[phonons alone in r²SCAN, at 300 K] Ti₂Ge₃Si (C222₁): mean free path of electrons at 300 K = 11.1 nm, phonon-limited resistivity at 300 K = 13.93 μΩ cm